Simulation summary

Crystal, Space group, Functional, Shear modulus μ [GPa], Young modulus [GPa]
InTiTe2, R-3m, r2SCAN+rVV10, 26, 66
cubic KCuTe, "P213, cubic", DFT-PBEsol, 7, 19
trigonal KLa7Pt2Rh2Te6, "P-3m1, trigonal", r2SCAN+rVV10, 20, 54
monoclinic Pt6Sn5, "C2/c, monoclinic", DFT-r2SCAN, 47, 127
SmPt4B, P6/mmm, DFT-r2SCAN, 71, 190
cubic cesium dodecaborate, "Fm-3, cubic", DFT-r2SCAN, 5, 13
trigonal Ho3N2, "P-3m1, trigonal", r2SCAN+D4, 60, 154
Ba4Sb6O19, Pn-3, DFT-r2SCAN, 47, 124
orthorhombic Mg2ThS4, "Pnma, orthorhombic", DFT-r2SCAN, 40, 102
tetragonal La2Al2B9, "I4/mmm, tetragonal", DFT-r2SCAN, 99, 241
ZnV3O8, Iba2, r2SCAN+U, 46, 122
monoclinic GaNbWO6, "Cc, monoclinic", r2SCAN+U, 45, 115
cubic Pb2AlTaO6, "Fm-3m, cubic", DFT-r2SCAN, 101, 257
NaY3SiS7, P63, DFT-r2SCAN, 35, 89
rhombohedral Ba7GdAlZrTi6O24, "R3m, rhombohedral", DFT-r2SCAN, 74, 188
hexagonal KMo35Sb14P28, "P-6, hexagonal", r2SCAN+rVV10, 24, 63